Compound	Space group	Method	Calculated ε(lowest unoccupied) − ε(highest occupied) [eV]
monoclinic Y3Sc2Al2N7	C2/m, #12	PBEsol	0.073